Task: estimate the transition-state theory on RPBE//r²SCAN+rVV10 result for the reaction O-GaEt2* + O3 → O-GaEt(CH2CH2-OOOH)* (oxidant's insertion; following O-H* + GaEt3 → O-GaEt2* + C2H6; the grafted Ga is bonded to one O and one OH of the surface) on α-cristobalite SiO2(101) with 4.9 single Si-OH groups per nm² (1.63 nm² cell) (remark: not checked against measurements; a higher saddle may lie on the way; a lower path may exist; one determinant describes ozone poorly).
Answer: log10 of the rate of crossing the barrier in s⁻¹ (from the gas at 1 Torr, per free site, 100 °C) -0.4, log10 of the rate of crossing the barrier in s⁻¹ (from the gas at 1 Torr, per free site, 200 °C) 0.1, log10 of the rate of crossing the barrier in s⁻¹ (from the gas at 1 Torr, per free site, 300 °C) 0.4 and log10 of the rate of crossing the barrier in s⁻¹ (from the gas at 1 Torr, per free site, 400 °C) 0.7

Task: estimate the transition-state theory on RPBE//r²SCAN+rVV10 result for the etch step (*N)2SiF2 + PF3(g) → (*N)SiF3 + *N(PF2) (PF3 breaking the Si-N back bond; once the site has reacted with 1 HF; the site also has a dative bond to *NH2) on β-Si3N4(0001) with 6.0 NH2 and 6.0 NH per nm² (1.50 nm² cell) (remark: r2SCAN+rVV10 missed its lab check on barriers; other bonds change too).
Answer: log10 of the rate of crossing the barrier in s⁻¹ (from the gas at 1 Torr, per free site, 25 °C) -52.5, log10 of the rate of crossing the barrier in s⁻¹ (from the gas at 1 Torr, per free site, 250 °C) -29.7 and log10 of the rate of crossing the barrier in s⁻¹ (from the gas at 1 Torr, per free site, 600 °C) -17.3

Q: What does transition-state theory on rev-vdW-DF2//r²SCAN+rVV10 give for the etch step (*Si)(*SiH)2Si(CH3) + HCl(g) → (*Si)(*SiH)SiCl(CH3) + *SiH2 (HCl breaking the Si-Si chain bond) on Si(110), with one H on each top Si atom (1.25 nm² cell) (remark: r2SCAN+rVV10 missed its lab check on barriers)?
A: The log10 of the rate of crossing the barrier in s⁻¹ (from the gas at 1 Torr, per free site, 25 °C) is -23.5, the log10 of the rate of crossing the barrier in s⁻¹ (from the gas at 1 Torr, per free site, 250 °C) is -12.3, the log10 of the rate of crossing the barrier in s⁻¹ (from the gas at 1 Torr, per free site, 600 °C) is -6.2, the log10 of the rate constant of crossing the barrier in s⁻¹ (from the adsorbed state, 25 °C) is -17.2 and the log10 of the rate constant of crossing the barrier in s⁻¹ (from the adsorbed state, 250 °C) is -5.0.

Task: estimate the transition-state theory on HSE06-D3(BJ)//r²SCAN+rVV10 result for the reaction GaCH3(g) + H* → GaH(CH3)* (insertion in a surface bond) at a surface Ge atom on H-covered Ge(111) (1.25 nm² cell) (remark: not checked against measurements).
Answer: log10 of the rate of crossing the barrier in s⁻¹ (from the gas at 1 Torr, per free site, 300 °C) 0.0, log10 of the rate of crossing the barrier in s⁻¹ (from the gas at 1 Torr, per free site, 400 °C) 0.4, log10 of the rate of crossing the barrier in s⁻¹ (from the gas at 1 Torr, per free site, 500 °C) 0.6, log10 of the rate constant of crossing the barrier in s⁻¹ (from the adsorbed state, 300 °C) 6.2, log10 of the rate constant of crossing the barrier in s⁻¹ (from the adsorbed state, 400 °C) 7.1 and log10 of the rate constant of crossing the barrier in s⁻¹ (from the adsorbed state, 500 °C) 7.7

Task: estimate the transition-state theory on rev-vdW-DF2//r²SCAN+rVV10 result for the reaction H2O → OH* + H* (dissociative adsorption) on pristine GaAs(110) surface (1.35 nm² cell) (remark: r2SCAN+rVV10 missed its lab check on barriers).
Answer: log10 of the rate of crossing the barrier in s⁻¹ (from the gas at 1 Torr, per free site, 100 °C) -5.0, log10 of the rate of crossing the barrier in s⁻¹ (from the gas at 1 Torr, per free site, 200 °C) -3.4, log10 of the rate of crossing the barrier in s⁻¹ (from the gas at 1 Torr, per free site, 300 °C) -2.4, log10 of the rate of crossing the barrier in s⁻¹ (from the gas at 1 Torr, per free site, 400 °C) -1.7, log10 of the rate constant of crossing the barrier in s⁻¹ (from the adsorbed state, 100 °C) -4.2 and log10 of the rate constant of crossing the barrier in s⁻¹ (from the adsorbed state, 200 °C) -0.5

Task: estimate the transition-state theory on HSE06-D3(BJ)//r²SCAN+rVV10 result for the ligand transfer F* + TiCl4 → Cl* + TiFCl3, which hands Cl to a top Al atom (originally bonded to 3 O and 3 F; already with 1 Cl in place of as many F) on α-Al2O3(0001) slab with a fluorinated surface holding 15.3 F per nm² (1.37 nm² cell) (remark: r2SCAN+rVV10 missed its lab check on barriers; a higher saddle may lie on the way; a surface atom is also pulled from its site; the products lie above the transition state).
Answer: log10 of the rate of crossing the barrier in s⁻¹ (from the gas at 1 Torr, per free site, 150 °C) -18.5, log10 of the rate of crossing the barrier in s⁻¹ (from the gas at 1 Torr, per free site, 250 °C) -14.4, log10 of the rate of crossing the barrier in s⁻¹ (from the gas at 1 Torr, per free site, 350 °C) -11.6, log10 of the rate constant of crossing the barrier in s⁻¹ (from the adsorbed state, 150 °C) -13.1, log10 of the rate constant of crossing the barrier in s⁻¹ (from the adsorbed state, 250 °C) -8.0 and log10 of the rate constant of crossing the barrier in s⁻¹ (from the adsorbed state, 350 °C) -4.6